Simulation summary

rev-vdW-DF2//r²SCAN+rVV10 predicts that (cyclopentadienyl)tris(dimethylamido)hafnium adsorbed on a full inhibitor layer of trimethoxy(phenyl)silane (bound by SiPh(OMe)3 + H* → SiC8H11O2* + CH4O; 2.5 per nm²), less one molecule per cell, on amorphous HfO2 with 6.7 OH/nm² (cell footprint 1.19 nm²) (remark: not checked against measurements; one patch of a glass that a learned potential made; the reference layer relaxed to a lower form) has an adsorption energy of the intact molecule, negative when bound of -0.95 eV.
rev-vdW-DF2//r²SCAN+rVV10 predicts that an inhibitor layer of (tert-butyl)(dimethylamino)dimethylsilane (bound by SiMe2(tBu)(NMe2) → SiC8H20N* + ½ H2) on Ru (0001), bare (cell footprint 1.57 nm²) (remark: r2SCAN+rVV10 missed its lab check on layers' densities and losses) has a ΔE_rxn per added molecule, 0 → 0.6 nm⁻² of -1.28 eV.
r²SCAN+rVV10 predicts that H2 adsorbed on Si(100)-(2×1), with one H on each dimer atom, carrying the product of MoOCl4 → MoOCl3* + Cl* (opening one of the surface's Si-Si bonds) (cell footprint 1.18 nm²) (remark: the precursor's own reaction is doubtful) has a change in surface dipole moment per simulation cell upon adsorption (positive when its positive end faces outward) of 0.00 e Å, a ZPE correction to E_ads of 0.04 eV and an entropy change on adsorption (harmonic approximation, 250 °C, 1 bar) of -70 J/(mol K).
r²SCAN+rVV10 gives the reaction O-H* + Hf(NMe2)4 → O-Hf(NMe2)3* + HNMe2 (Hf(NMe2)4 = tetrakis(dimethylamido)hafnium) at a full inhibitor layer of pyridine (bound by pyridine → C5H4N* + H*; 2.0 per nm²) on amorphous MoO3 with 4.1 OH/nm² (model of the native oxide on Mo) (cell footprint 1.46 nm²) (remark: not checked against measurements; its electronic state is in doubt; one patch of a glass that a learned potential made) an energy of the separated products relative to the separated reactants of -1.67 eV.
transition-state theory on ωB97M-V//r²SCAN+rVV10 gives the reaction O-H* + Ru(EtCp)(dmpd) → O-Ru(dmpd)* + EtCpH (Ru(EtCp)(dmpd) = (2,4-dimethylpentadienyl)(ethylcyclopentadienyl)ruthenium) on amorphous Ta2O5 with 4.7 OH/nm² (1.27 nm² supercell, gas pressure 10 Pa) (remark: r2SCAN+rVV10 missed its lab check on sticking probabilities; one patch of a glass that a learned potential made; the saddle may be that of another motion; the slab has a lower form) a base-10 logarithm of the unimolecular rate constant from the adsorbed state in s⁻¹ at 250 °C of -3.9.
r²SCAN+rVV10 predicts that the reaction O-H* + Ru(tmm)(CO)3 → O-Ru(CO)3(tmm·H)* (Ru(tmm)(CO)3 = tricarbonyl(trimethylenemethane)ruthenium) at a full inhibitor layer of ethanol (bound by EtOH + OH* → C2H5O* + H2O; 4.5 per nm²), less one molecule per cell, on hydroxylated monoclinic ZrO2(-111), with 4.5 bridging OH per nm² (1.33 nm² cell) (remark: not checked against measurements; other bonds change too) has a reaction energy to the adsorbed products, relative to the separated reactants of -1.04 eV.
r²SCAN+rVV10 gives the reaction Mo(CO)6 → Mo(CO)5* + CO on Si0.5Ge0.5(100):OH,H with OH on Si and H on Ge in each dimer, alternating sides along the row (cell footprint 1.22 nm²) (remark: one random arrangement of the alloy) an interatomic distance across the newly formed Mo–O bond in the relaxed product of 2.29 angstrom.
transition-state theory on optB88-vdW//r²SCAN+rVV10 predicts that the reaction C2H5S* → C2H5* + S* at a full inhibitor layer of diethyl disulfide (bound by Et2S2 → 2 C2H5S*; 2.6 per nm²) on Mo (110), bare (cell footprint 1.54 nm²) (remark: r2SCAN+rVV10 missed its lab check on layers' densities and losses; with estimated vibrations) has an Arrhenius E_a,fwd at 250 °C of 0.44 eV, a common logarithm of the forward-reaction rate coefficient in s⁻¹ at 250 °C of 9.0 and a lg(r_f / s⁻¹) per site, reverse reaction excluded, T = 250 °C of 9.0.
transition-state theory on rev-vdW-DF2//r²SCAN+rVV10 predicts that the reaction O-[C5H13O2Si]* + HfCl4 → O-HfCl3* + [C5H13O2Si]Cl at a full inhibitor layer of trimethoxy(propyl)silane (bound by Si(nPr)(OMe)3 + H* → SiC5H13O2* + CH4O; 2.0 per nm²), less one molecule per cell, on amorphous WO3 with 4.1 OH per nm² (a model of tungsten's native oxide) (1.46 nm² cell, gas at 10 Pa) (remark: not checked against measurements; a higher saddle may lie on the way; an unconfirmed saddle; one patch of a glass that a learned potential made; with estimated vibrations) has a base-10 logarithm of the unimolecular rate constant from the adsorbed state in s⁻¹ at 250 °C of -11.0.
optB88-vdW//r²SCAN+rVV10 gives the reaction HfCl4 → HfCl3* + Cl* at a full inhibitor layer of 3-hexyne (bound by hexyne + H* → C6H11*; 2.8 per nm²) on Cu2O(100) model of the Cu native oxide, with 5.6 bridging OH sites per nm² (cell footprint 1.43 nm²) (remark: not checked against measurements; in the adsorbed product the ligand only bridges to the surface) a reaction energy to the adsorbed products, relative to the separated reactants of -1.31 eV.
r²SCAN+rVV10 predicts that the reaction Hf(OiPr)4 → C12H27HfO4* + H* (by C-H scission, on the surface's metal atoms; Hf(OiPr)4 = tetraisopropoxohafnium) on pristine cubic TaN(100), distorted (cell footprint 1.54 nm²) (remark: a structure isn't fully relaxed; the ideal slab's distortion is peculiar to this cell) has a QTAIM charge of the reacting Ta atom at the transition state of 1.86 e, a QTAIM charge of the reacting C atom at the transition state of -0.25 e and a QTAIM charge of the reacting H atom at the transition state of -0.17 e.
HSE06-D3(BJ)//r²SCAN+rVV10 gives tris(acetylacetonato)ruthenium adsorbed on amorphous Al2O3 with 7.2 OH per nm² (2.22 nm² cell) (remark: not checked against measurements; a lower, reacted state exists; one patch of a glass that a learned potential made; the slab has a lower form) an adsorption energy of the intact molecule, negative when bound of -1.72 eV.
r²SCAN+rVV10 gives the reaction C8H10N* + H2O → PhNMe2 + OH* at a full inhibitor layer of N,N-dimethylaniline (bound by PhNMe2 → C8H10N* + ½ H2; 2.0 per nm²) on W (110), bare (cell footprint 1.48 nm²) a H–C separation at the saddle point for the bond that forms of 1.37 angstrom, a d_TS(O–H) of the bond cleaved in the reaction of 1.33 angstrom, a smallest of the 13 scissile carbon–tungsten bond distances at the transition state of 2.15 angstrom, a longest carbon–tungsten distance in the transition state among the 13 such bonds broken in the reaction of 3.07 angstrom, a d_TS(N–W) of the bond cleaved in the reaction of 2.27 angstrom and a lower bound on the saddle-point imaginary frequency of 1369 cm⁻¹.
transition-state theory on r²SCAN+rVV10 predicts that H2 adsorbed on AlN(0001), with NH2 on three in four of the top Al atoms and NH3 on the rest, carrying the product of Ru(PhEt)(Et-chd) → Ru(PhEt)* + Et-chd (cell footprint 1.00 nm²) (remark: not checked against measurements; includes a rearrangement of the surface; the polar slab has an unscreened field; the precursor's own reaction is doubtful) has a base-10 logarithm of the Arrhenius A factor for non-dissociative desorption in s⁻¹ at 250 °C of 12.2, a lg(k_des/s⁻¹), molecular desorption, T = 150 °C of 12.6, a lg(k_des/s⁻¹), molecular desorption, T = 250 °C of 12.5, a lg(k_des/s⁻¹), molecular desorption, T = 350 °C of 12.5 and a lg(k_des/s⁻¹), molecular desorption, T = 450 °C of 12.4.
r²SCAN+rVV10 predicts that the reaction Ru(acac)2(CO)2 → Ru(acac)2(CO)* + CO* (Ru(acac)2(CO)2 = bis(acetylacetonato)dicarbonylruthenium) on bare Co(0001) (1.47 nm² cell) has a lower bound on the saddle-point imaginary frequency of 37 cm⁻¹.
transition-state theory on r²SCAN+rVV10 gives the reaction Ru(EtCp)2 → C14H17Ru* + H* (by C-H scission; Ru(EtCp)2 = bis(ethylcyclopentadienyl)ruthenium) at a full inhibitor layer of thiophene (bound by thiophene → C4H3S* + ½ H2; 4.7 per nm²), less one molecule per cell, on Cu (111), bare (1.48 nm² supercell, gas pressure 10 Pa) (remark: not checked against measurements; with estimated vibrations) an Arrhenius activation energy of the reaction from the adsorbed state at 250 °C of 1.69 eV, a lg(A/s⁻¹) for the forward reaction of the adsorbed reactant, T = 250 °C of 13.9, a base-10 logarithm of the unimolecular rate constant from the adsorbed state in s⁻¹ at 250 °C of -2.4, a log10 of the rate constant of the reverse reaction in s⁻¹ at 250 °C of 4.7 and a log10 of the reaction probability per impingement at T = 250 °C of -12.5.
HSE06-D3(BJ)//r²SCAN+rVV10 gives the reaction O-H* + Ir(acac)3 → O-Ir(acac)2* + Hacac (Ir(acac)3 = tris(acetylacetonato)iridium) at a full inhibitor layer of (dimethylamino)trimethylsilane (bound by SiMe3(NMe2) + H* → SiC3H9* + C2H7N; 2.8 per nm²), less one molecule per cell, on amorphous SiO2 with 4.1 OH/nm² (cell footprint 1.45 nm²) (remark: not checked against measurements; from a constrained structure, not a true saddle; one patch of a glass that a learned potential made; the slab has a lower form; the top may be a constrained point on the way into the layer) an apparent activation energy relative to the separated reactants of 0.70 eV.
transition-state theory on r²SCAN+rVV10 predicts that the reaction [C5H7O2]* + Ru(EtCp)2 → EtCp* + [C5H7O2]Ru(EtCp)* (Ru(EtCp)2 = bis(ethylcyclopentadienyl)ruthenium) at a full inhibitor layer of acetylacetone (enol) (bound by Hacac + OH* → C5H7O2* + H2O; 2.5 per nm²), less one molecule per cell, on amorphous RuO2 film on Ru(0001) bearing 3.8 OH/nm² (model of the native oxide on Ru) (1.57 nm² supercell, gas pressure 10 Pa) (remark: not checked against measurements; from a constrained structure, not a true saddle; its electronic state is in doubt; one patch of a glass that a learned potential made; with estimated vibrations) has a lg(A/s⁻¹) for the forward reaction of the adsorbed reactant, T = 250 °C of 13.5 and a base-10 logarithm of the unimolecular rate constant from the adsorbed state in s⁻¹ at 250 °C of -24.1.
transition-state theory on rev-vdW-DF2//r²SCAN+rVV10 gives the reaction Ru(tmm)(CO)3 → Ru(tmm)(CO)2* + CO* (Ru(tmm)(CO)3 = tricarbonyl(trimethylenemethane)ruthenium) at a full inhibitor layer of isopropanol (bound by iPrOH → C3H7O* + ½ H2; 5.0 per nm²), less one molecule per cell, on bare TiN(100) slab (1.78 nm² supercell, gas pressure 10 Pa) (remark: not checked against measurements; from a constrained structure, not a true saddle; the top may be a constrained point on the way into the layer; with estimated vibrations) a log10 of the rate constant of the reverse reaction in s⁻¹ at 250 °C of 7.2.
r²SCAN+rVV10 predicts that the reaction Ru(acac)3 → Ru(acac)2* + acac* (Ru(acac)3 = tris(acetylacetonato)ruthenium) on Pt (111), bare (cell footprint 1.67 nm²) (remark: not checked against measurements; a structure isn't fully relaxed; its electronic state is in doubt) has an energy change from isolated reactants to adsorbed products, surface annealed of -2.84 eV.
ωB97M-V//r²SCAN+rVV10 predicts that the reaction MoH2(C5H5)* + H2 → MoH3(C5H5)* + H* (with that H on an atom that held the fragment) on amorphous Si3N4 with 4.3 NH2 and 4.3 NH per nm², carrying the product of N-H* + MoCp2H2 → N-MoH2(C5H5)* + CpH (1.16 nm² cell) (remark: not checked against measurements; its edge-sharing tetrahedra may be unusually reactive; one patch of a glass that a learned potential made; the slab has a lower form) has an apparent activation energy relative to the separated reactants of 0.64 eV and a reaction energy to the adsorbed products, relative to the separated reactants of -0.16 eV.
r²SCAN+rVV10 gives tricarbonyl(trimethylenemethane)ruthenium adsorbed on a full inhibitor layer of (dimethylamino)trimethylsilane (bound by SiMe3(NMe2) + H* → SiC3H9* + C2H7N; 2.8 per nm²), less one molecule per cell, on hydroxylated wurtzite ZnO(0001), with 5.6 bridging OH per nm² (1.44 nm² cell) (remark: not checked against measurements; the polar slab has an unscreened field) an adsorption energy of the intact molecule, negative when bound of -0.86 eV.